With transition-state theory on optB88-vdW//r2SCAN+rVV10, we obtain for the reaction RuCp2 → C10H9Ru* + H* (by C-H scission, with the H going to the surface's N; RuCp2 = bis(cyclopentadienyl)ruthenium) at a full inhibitor layer of butanal (bound by butanal → C4H7O* + ½ H2; 5.6 per nm²), less one molecule per cell, on clean TiN(100) surface (surface cell area 1.78 nm², p = 10 Pa) (remark: not checked against measurements; a spectator ligand has slipped on or left its metal; an unconfirmed saddle; the product can fall back, so it assumes a further step that takes 1 s; with estimated vibrations) a log10(r_net / s⁻¹) per site at 150 °C, competing reactions neglected of -42.5, a log10(r_net / s⁻¹) per site at 250 °C, competing reactions neglected of -36.7 and a log10(r_net / s⁻¹) per site at 350 °C, competing reactions neglected of -32.8.
With transition-state theory on rev-vdW-DF2//r2SCAN+rVV10, we obtain for the reaction MoOCl4 → MoOCl3* + Cl* on dried amorphous SiO2, with strained, exposed Si and 1.4 free OH per nm² (1.45 nm² cell, gas at 10 Pa) (remark: this method missed its lab check on sticking probabilities; a higher saddle may lie on the way; an upper limit; no saddle was found; one patch of a glass that a learned potential made; the slab has a lower form) a log10(r_net / s⁻¹) per site at 150 °C, competing reactions neglected of 4.2, a log10(r_net / s⁻¹) per site at 250 °C, competing reactions neglected of 4.2, a log10(r_net / s⁻¹) per site at 350 °C, competing reactions neglected of 4.1 and a log10(r_net / s⁻¹) per site at 450 °C, competing reactions neglected of 3.7.